Computed values

* non-crystalline SiO2 carrying 4.1 OH per nm² of surface, Ru atom (bonded to 3 O of the surface) of the adsorbed product of the step O-H* + O-Ru(EtCp)* → (O)2Ru* + EtCpH (earlier: Ru(EtCp)(dmpd) binds at O-H and loses dmpd as Hdmpd; dmpd = 2,4-dimethylpentadienyl), coverage = 0.69/nm2: r2SCAN+rVV10 (remark: one small patch, and a learned potential made the glass; the surface is metastable, as it has a lower form; the product may have lower forms) minimum adsorbate–substrate bond length d(Ru–O) 1.93 Å, longest Ru–O(surf) bond length 2.43 Å, Δz above the uppermost heavy atom of the adsorbate-free surface -0.6 Å